Simulation summary

Formula, Symmetry, Case, Functional, Dissolution energy neglecting zero-point vibrations [eV], Solution energy E_sol including zero-point energy [eV]
cubic Co, Fm-3m, "hydrogen interstitial defect (H_i), ferromagnetic, most stable site, H next to 6 Co, H taken from H2 gas", RPBE, 0.31, 0.33